Computed values

With GGA-PBEsol, we obtain for Sc4Ga3AlN8 (No. 156) an electron effective mass of 0.29 m₀.
Calculations on SnWO5 (No. 107) with r²SCAN yield an electron effective mass of 1.31 m₀.